Computed values

Ba6N3Br2F [P-3m1] was studied in diffusion Monte Carlo on cohesion (with LDA's fixed nodes), where its diffusion Monte Carlo cohesive energy equals 4.10 eV per atom.
Mg5P8 [C2/m, no. 12] was studied in diffusion Monte Carlo on cohesion (with LDA's fixed nodes), where its diffusion Monte Carlo cohesive energy equals 3.12 eV per atom.
Within diffusion Monte Carlo on cohesion (with LDA's fixed nodes), Na2BSO4F3 [P-1, no. 2] is found to have a diffusion Monte Carlo cohesive energy of 4.70 eV per atom.
Within diffusion Monte Carlo on cohesion (with LDA's fixed nodes), K2S2O6 [P321] is found to have a diffusion Monte Carlo cohesive energy of 4.15 eV per atom.
SrMg3Si4O12 [C2, no. 5] was studied in diffusion Monte Carlo on cohesion (with LDA's fixed nodes), where its diffusion Monte Carlo cohesive energy equals 6.075 eV per atom.
MgZrN2 [I41/amd] was studied in diffusion Monte Carlo on cohesion (with LDA's fixed nodes), where its diffusion Monte Carlo cohesive energy equals 5.888 eV per atom.
Rb2SbF5 [Cmcm, no. 63] was studied in diffusion Monte Carlo on cohesion (with LDA's fixed nodes), where its diffusion Monte Carlo cohesive energy equals 3.88 eV per atom.
Within diffusion Monte Carlo on cohesion (with LDA's fixed nodes), matlockite-type BaClF is found to have a diffusion Monte Carlo cohesive energy of 5.01 eV per atom.
Within diffusion Monte Carlo on cohesion (with LDA's fixed nodes), Ba(ClO3)2 [Fdd2] is found to have a diffusion Monte Carlo cohesive energy of 3.00 eV per atom.
Within diffusion Monte Carlo on cohesion (with LDA's fixed nodes), Ba3SiO5 [I4/mcm] is found to have a diffusion Monte Carlo cohesive energy of 5.86 eV per atom.
Within diffusion Monte Carlo on cohesion (with LDA's fixed nodes), Gd2S3-type Y2O3 is found to have a diffusion Monte Carlo cohesive energy of 7.20 eV per atom. In experiments on Y2O3 (cubic, Ia-3), the cohesive energy is 7.2726 eV per atom (0 K).
Within diffusion Monte Carlo on cohesion (with LDA's fixed nodes), high-temperature BaSiO3 is found to have a diffusion Monte Carlo cohesive energy of 6.23 eV per atom.